Calculated properties

crystal & space group & functional & lowest zone-center optical phonon frequency (negative if imaginary) [cm-1] \\
\hline
SrMg$_{2}$PtSi & I4mm, no. 107 & PET-OMat-S (machine-learned potential) & 90.18 \\
ordered Sn$_{0.5}$Ge$_{3.5}$C & I$\bar{4}$m2, no. 119 & PBEsol & 30.64 \\
CsLaTe2 & R-3m & SevenNet-0 (machine-learned potential) & 34.92 \\
Rb$_{2}$NaIrCl$_{6}$ & P$\bar{3}$m1, no. 164 & PET-OMAD-S+D3(BJ) (machine-learned potential) & 54.67 \\
V$_{6}$WO$_{12}$ & R$\bar{3}$, no. 148 & PBEsol & 119.5 \\
Zn$_{2}$GeTe$_{4}$ & I$\bar{4}$2m, no. 121 & PBEsol & 53.66 \\
Mn$_{6}$Rh$_{5}$Pd & Cmmm, no. 65 & PBEsol & 106.0 \\
CuInSn & F$\bar{4}$3m, no. 216 & PBEsol & 121.2 \\
Sc$_{6}$IrAs$_{2}$ & P$\bar{6}$2m, no. 189 & PET-MAD-S 1.6 (machine-learned potential) & 61.59 \\
Mo$_{2}$Al & P$\bar{3}$m1, no. 164 & PET-MAD-S 1.6 (machine-learned potential) & 233.2 \\
Ta$_{2}$MoSi$_{2}$ & P4/mbm, no. 127 & PBEsol & 94.96 \\
WMo$_{2}$S$_{4}$Te$_{2}$ & Cm, no. 8 & PET-OMat-S+D3(BJ) (machine-learned potential) & 101.3 \\